Calculated properties

rhombohedral Cd3HgS7Zn3 (R3m, no. 160), neutral Cd monovacancy (V_Cd) (site 2 of 3), 42-atom cell by LDA (remark: doubtful: the moment doesn't fit the electron count, so bands are partly filled on this k-mesh) → calculated max. energy gap near EF 0.805 eV, calculated HOMO-LUMO gap 0.000 eV
monoclinic AuCrSe4 (P2/m, no. 10) by HSE06 → calculated max. energy gap near EF 0.576 eV, calculated HOMO-LUMO gap 0.576 eV, largest on-site spin moment 3.121 Bohr magnetons
tetragonal Al3CuP2Se2 (P-4m2, no. 115), Sn at the P position (Sn_P), 1 in 8 by HSE06 → calculated max. energy gap near EF 1.206 eV, calculated HOMO-LUMO gap 0.000 eV
orthorhombic HfLa2O5 (Cmcm, no. 63), neutral H interstitial (H_i), 48-atom cell by HSE06 → calculated max. energy gap near EF 4.000 eV, calculated HOMO-LUMO gap 0.674 eV, total magnetic moment per cell 1 Bohr magnetons, largest on-site spin moment 0.035 Bohr magnetons
NbSn3S8, sheet by HSE12 → calculated max. energy gap near EF 0.649 eV
cubic potassium bismuthide, Sb at the Bi position (Sb_Bi), 1 in 8 by r²SCANh → calculated max. energy gap near EF 1.122 eV, calculated HOMO-LUMO gap 1.122 eV
monoclinic AgCaS3Y (C2/m, no. 12), Bi at the S position (Bi_S) (next to 4 Ag and 2 Y), 1 in 18 by r²SCAN+rVV10 → calculated max. energy gap near EF 0.461 eV, calculated HOMO-LUMO gap 0.000 eV
majindeite (Mg2Mo3O8) by v2-sregTM (remark: doubtful: this method may have relaxed the cell to another structure than the given one) → calculated max. energy gap near EF 0.931 eV, calculated HOMO-LUMO gap 0.931 eV
orthorhombic Ag2S3Si (Cmc21, no. 36) by HSE06 → calculated max. energy gap near EF 2.429 eV, calculated HOMO-LUMO gap 2.429 eV
Cd5S3Se2 (Immm), P substituting for S (site 1 of 2), 1 in 9 by HSE06 → calculated max. energy gap near EF 0.500 eV, calculated HOMO-LUMO gap 0.000 eV
orthorhombic As3CdCsZn3 (Pmm2, no. 25) by HSE06 → calculated max. energy gap near EF 0.642 eV, calculated HOMO-LUMO gap 0.642 eV
Y3Sc2GaN6 (Cm), C substituting for N (next to 2 Ga, 3 Sc and 1 Y), 1 in 18 by LDA → calculated max. energy gap near EF 0.479 eV, calculated HOMO-LUMO gap 0.000 eV
rhombohedral As2GeTe4 (R-3m, no. 166) by HSE06 → calculated max. energy gap near EF 0.543 eV, calculated HOMO-LUMO gap 0.543 eV
tetragonal Au2Ba5O8 (I4/mmm, no. 139), Zn at the Au position (Zn_Au), 1 in 4 by HSE06 → calculated max. energy gap near EF 1.452 eV, calculated HOMO-LUMO gap 1.433 eV, total magnetic moment per cell 1 Bohr magnetons, largest on-site spin moment 0.200 Bohr magnetons
monoclinic B3Ga4P7 (Cm, no. 8), neutral P monovacancy (V_P) (site 6 of 7), 42-atom cell by DD-PBE0 → calculated max. energy gap near EF 0.436 eV, calculated HOMO-LUMO gap 0.436 eV, total magnetic moment per cell 1 Bohr magnetons, largest on-site spin moment 0.302 Bohr magnetons
triclinic AlAsCa2Ge (P-1, no. 2) by HSE06 → calculated max. energy gap near EF 0.348 eV, calculated HOMO-LUMO gap 0.348 eV